Computed values

At the PBEsol level, Ti3Zn2Ga in Cmmm, no. 65 (wavelength: 555, thickness: 200) shows a minimum plasma energy over polarizations of 3.18 eV, an intermediate-to-maximum principal plasma frequency ratio of 1, a spectral reflectance at 555 nm of 52 %, a plasmonic figure of merit −ε′/ε″ at 555 nm of 0.00, a L* of 77 and an a* value of 0.00.

At the PBEsol level, Ti2NbBi in P42/mmc, no. 131 (wavelength: 633, thickness: 10) shows a minimum plasma energy over polarizations of 3.45 eV, an intermediate-to-maximum principal plasma frequency ratio of 1, a spectral reflectance at 633 nm of 56 %, a plasmonic figure of merit −ε′/ε″ at 633 nm of 0.08, a L* of 78 and an a* value of 3.

According to r2SCAN, ordered YSe0.8S0.2 in I4/mmm, no. 139 has a minimum plasma energy over polarizations of 3.46 eV, an intermediate-to-maximum principal plasma frequency ratio of 1, a fraction of incident solar radiation absorbed by a flat surface of 32 %, a luminous transmittance in daylight (10 nm film) of 72 %, a plasmonic figure of merit −ε′/ε″ at 633 nm of 1.83 and a spectral reflectance at 633 nm of 74 %.

At the r2SCAN level, InZr2Te4 in P2/m, no. 10 shows a minimum plasma energy over polarizations of 1.34 eV, an intermediate-to-maximum principal plasma frequency ratio of 0.95, a fraction of incident solar radiation absorbed by a flat surface of 64 %, a luminous transmittance in daylight (200 nm film) of 1 %, a plasmonic figure of merit −ε′/ε″ at 555 nm of 0.00 and a spectral reflectance at 555 nm of 26 %.

At the r2SCAN level, C1b MnPtSn shows a minimum plasma energy over polarizations of 6.36 eV, an intermediate-to-maximum principal plasma frequency ratio of 1, a fraction of incident solar radiation absorbed by a flat surface of 38 %, a luminous transmittance in daylight (10 nm film) of 49 %, a plasmonic figure of merit −ε′/ε″ at 633 nm of 0.11 and a spectral reflectance at 633 nm of 30 %.

At the PBEsol level, Ca7Sb3N2 in I4/mmm, no. 139 (wavelength: 633, thickness: 10) shows a minimum plasma energy over polarizations of 1.39 eV, an intermediate-to-maximum principal plasma frequency ratio of 1, a spectral reflectance at 633 nm of 25 %, a plasmonic figure of merit −ε′/ε″ at 633 nm of 0.00, a L* of 61 and an a* value of -2.

According to r2SCAN, MgCuSn in F-43m has a minimum plasma energy over polarizations of 7.11 eV, an intermediate-to-maximum principal plasma frequency ratio of 1, a fraction of incident solar radiation absorbed by a flat surface of 32 %, a luminous transmittance in daylight (10 nm film) of 69 %, a plasmonic figure of merit −ε′/ε″ at 633 nm of 1.15 and a spectral reflectance at 633 nm of 52 %.

At the r²SCAN+rVV10 level, Sr4LaTe5 in I4/mmm shows a minimum plasma energy over polarizations of 0.70 eV, an intermediate-to-maximum principal plasma frequency ratio of 1, a fraction of incident solar radiation absorbed by a flat surface of 78 %, a luminous transmittance in daylight (200 nm film) of 45 %, a plasmonic figure of merit −ε′/ε″ at 555 nm of 0.00 and a spectral reflectance at 555 nm of 17 %.

At the r²SCAN+rVV10 level, ordered Hf0.5Ti0.5N in P4/mmm, no. 123 shows a minimum plasma energy over polarizations of 7.94 eV, an intermediate-to-maximum principal plasma frequency ratio of 1, a fraction of incident solar radiation absorbed by a flat surface of 20 %, a luminous transmittance in daylight (10 nm film) of 70 %, a plasmonic figure of merit −ε′/ε″ at 633 nm of 4.11 and a spectral reflectance at 633 nm of 88 %.

According to PBEsol, Ti3Sn in Cmcm (wavelength: 633, thickness: 10) has a minimum plasma energy over polarizations of 2.02 eV, an intermediate-to-maximum principal plasma frequency ratio of 0.73, a spectral reflectance at 633 nm of 53 %, a plasmonic figure of merit −ε′/ε″ at 633 nm of 0.00, a L* of 78 and an a* value of -1.

According to r2SCAN, Cu2Te3 in Pmma, no. 51 (wavelength: 633, thickness: 10) has a minimum plasma energy over polarizations of 2.92 eV, an intermediate-to-maximum principal plasma frequency ratio of 0.75, a spectral reflectance at 633 nm of 40 %, a plasmonic figure of merit −ε′/ε″ at 633 nm of 0.00, a L* of 69 and an a* value of -5.

At the r²SCAN+rVV10 level, KIn4 in I4/mmm, no. 139 (wavelength: 633, thickness: 10) shows a minimum plasma energy over polarizations of 2.61 eV, an intermediate-to-maximum principal plasma frequency ratio of 1, a spectral reflectance at 633 nm of 60 %, a plasmonic figure of merit −ε′/ε″ at 633 nm of 0.01, a L* of 83 and an a* value of -3.

According to PBEsol, hexagonal Pd2Ge in P-62m, no. 189 (wavelength: 555, thickness: 200) has a minimum plasma energy over polarizations of 4.38 eV, an intermediate-to-maximum principal plasma frequency ratio of 0.81, a spectral reflectance at 555 nm of 59 %, a plasmonic figure of merit −ε′/ε″ at 555 nm of 0.16, a L* of 81.1 and an a* value of -3.

At the r2SCAN level, NbMoS4 in P-6m2, no. 187 shows a minimum plasma energy over polarizations of 1.07 eV, an intermediate-to-maximum principal plasma frequency ratio of 1, a fraction of incident solar radiation absorbed by a flat surface of 66 %, a luminous transmittance in daylight (10 nm film) of 44 %, a plasmonic figure of merit −ε′/ε″ at 633 nm of 0.00 and a spectral reflectance at 633 nm of 33 %.

According to r2SCAN, Heusler Co2FeSn in Fm-3m, no. 225 has a minimum plasma energy over polarizations of 6.06 eV, an intermediate-to-maximum principal plasma frequency ratio of 1, a fraction of incident solar radiation absorbed by a flat surface of 41 %, a luminous transmittance in daylight (10 nm film) of 27 %, a plasmonic figure of merit −ε′/ε″ at 633 nm of 0.24 and a spectral reflectance at 633 nm of 64 %.

At the r2SCAN level, ZrNb3C4 in R-3m (wavelength: 633, thickness: 10) shows a minimum plasma energy over polarizations of 5.34 eV, an intermediate-to-maximum principal plasma frequency ratio of 1, a spectral reflectance at 633 nm of 43 %, a plasmonic figure of merit −ε′/ε″ at 633 nm of 0.10, a L* of 66 and an a* value of 7.

At the r2SCAN level, TaO (tantalum monoxide) in Pm-3m, no. 221 (wavelength: 633, thickness: 10) shows a minimum plasma energy over polarizations of 5.37 eV, an intermediate-to-maximum principal plasma frequency ratio of 1, a spectral reflectance at 633 nm of 51 %, a plasmonic figure of merit −ε′/ε″ at 633 nm of 0.00, a L* of 75 and an a* value of 6.

According to PBEsol, TiPtZn2 in Fm-3m (wavelength: 300, thickness: 10) has a minimum plasma energy over polarizations of 2.77 eV, an intermediate-to-maximum principal plasma frequency ratio of 1, a spectral reflectance at 300 nm of 50 %, a plasmonic figure of merit −ε′/ε″ at 300 nm of 0.0255, a L* of 78 and an a* value of -4.

At the PBEsol level, Cu3In in P63/mmc, no. 194 (wavelength: 633, thickness: 10) shows a minimum plasma energy over polarizations of 8.05 eV, an intermediate-to-maximum principal plasma frequency ratio of 0.93, a spectral reflectance at 633 nm of 82 %, a plasmonic figure of merit −ε′/ε″ at 633 nm of 2.87, a L* of 76 and an a* value of 27.

According to r2SCAN, Ca2VO4 in I4/mmm, no. 139 has a minimum plasma energy over polarizations of 0.44 eV, an intermediate-to-maximum principal plasma frequency ratio of 1, a fraction of incident solar radiation absorbed by a flat surface of 74 %, a luminous transmittance in daylight (10 nm film) of 92 %, a plasmonic figure of merit −ε′/ε″ at 633 nm of 0.00 and a spectral reflectance at 633 nm of 11 %.

At the PBEsol level, Sc4TiN5 in I4/m, no. 87 (wavelength: 555, thickness: 200) shows a minimum plasma energy over polarizations of 4.06 eV, an intermediate-to-maximum principal plasma frequency ratio of 0.94, a photon-energy span of the optically clear window above the lowest-lying plasmon mode of 0.30 eV, a spectral reflectance at 555 nm of 28 %, a plasmonic figure of merit −ε′/ε″ at 555 nm of 0.00 and a L* of 60.3.

According to r2SCAN, Sr2Zn3Ge in Pmm2 (wavelength: 633, thickness: 10) has a minimum plasma energy over polarizations of 3.71 eV, an intermediate-to-maximum principal plasma frequency ratio of 0.99, a photon-energy span of the optically clear window above the lowest-lying plasmon mode of 0.00 eV, a spectral reflectance at 633 nm of 53 %, a plasmonic figure of merit −ε′/ε″ at 633 nm of 0.48 and a L* of 76.

According to r2SCAN, Al11S16 in P-4m2 has a minimum plasma energy over polarizations of 2.00 eV, an intermediate-to-maximum principal plasma frequency ratio of 1, a fraction of incident solar radiation absorbed by a flat surface of 80 %, a luminous transmittance in daylight (10 nm film) of 93 %, a plasmonic figure of merit −ε′/ε″ at 633 nm of 0.00 and a spectral reflectance at 633 nm of 14 %.

According to r2SCAN, HfTaNi6 in P-6m2, no. 187 (wavelength: 1240, thickness: 10) has a minimum plasma energy over polarizations of 2.57 eV, an intermediate-to-maximum principal plasma frequency ratio of 0.65, a spectral reflectance at 1240 nm of 53 %, a plasmonic figure of merit −ε′/ε″ at 1240 nm of 0.00, a L* of 81 and an a* value of -1.

According to r2SCAN, La6Rh3Pd in R3, no. 146 (wavelength: 633, thickness: 10) has a minimum plasma energy over polarizations of 1.47 eV, an intermediate-to-maximum principal plasma frequency ratio of 0.82, a spectral reflectance at 633 nm of 54 %, a plasmonic figure of merit −ε′/ε″ at 633 nm of 0.04, a L* of 79 and an a* value of -2.

According to r²SCAN+rVV10, NiVTe2 in P-3m1, no. 164 (wavelength: 1550, thickness: 10) has a minimum plasma energy over polarizations of 1.03 eV, an intermediate-to-maximum principal plasma frequency ratio of 0.78, a spectral reflectance at 1550 nm of 51 %, a plasmonic figure of merit −ε′/ε″ at 1550 nm of 0.00, a L* of 66 and an a* value of 4.

According to PBEsol, CaTaN2 in R-3m (wavelength: 633, thickness: 10) has a minimum plasma energy over polarizations of 4.13 eV, an intermediate-to-maximum principal plasma frequency ratio of 1, a photon-energy span of the optically clear window above the lowest-lying plasmon mode of 0.00 eV, a spectral reflectance at 633 nm of 28 %, a plasmonic figure of merit −ε′/ε″ at 633 nm of 0.00 and a L* of 60.

According to r2SCAN, ScHfPd6 in P4/mmm, no. 123 has a minimum plasma energy over polarizations of 3.97 eV, an intermediate-to-maximum principal plasma frequency ratio of 1, a fraction of incident solar radiation absorbed by a flat surface of 46 %, a luminous transmittance in daylight (200 nm film) of 0.00 %, a plasmonic figure of merit −ε′/ε″ at 555 nm of 0.00 and a spectral reflectance at 555 nm of 59 %.

At the r2SCAN level, ZrCoH3 (zirconium cobalt hydride) in Cmcm, no. 63 (wavelength: 633, thickness: 10) shows a minimum plasma energy over polarizations of 1.47 eV, an intermediate-to-maximum principal plasma frequency ratio of 0.87, a spectral reflectance at 633 nm of 47 %, a plasmonic figure of merit −ε′/ε″ at 633 nm of 0.00, a L* of 74 and an a* value of 0.00.

According to r2SCAN, LaSc2O4 in Cmcm, no. 63 has a minimum plasma energy over polarizations of 1.59 eV, an intermediate-to-maximum principal plasma frequency ratio of 0.44, a fraction of incident solar radiation absorbed by a flat surface of 64 % and a luminous transmittance in daylight (20 nm film) of 83 %.

At the PBEsol level, SrSc2O2 in I4/mmm, no. 139 (wavelength: 1550, thickness: 10) shows a minimum plasma energy over polarizations of 2.10 eV, an intermediate-to-maximum principal plasma frequency ratio of 1, a spectral reflectance at 1550 nm of 74 %, a plasmonic figure of merit −ε′/ε″ at 1550 nm of 1.88, a L* of 58 and an a* value of 3.

At the PBEsol level, Y2BiO2 in I4/mmm (wavelength: 633, thickness: 10) shows a minimum plasma energy over polarizations of 0.31 eV, an intermediate-to-maximum principal plasma frequency ratio of 1, a photon-energy span of the optically clear window above the lowest-lying plasmon mode of 0.27 eV, a spectral reflectance at 633 nm of 55 %, a plasmonic figure of merit −ε′/ε″ at 633 nm of 0.00 and a L* of 52.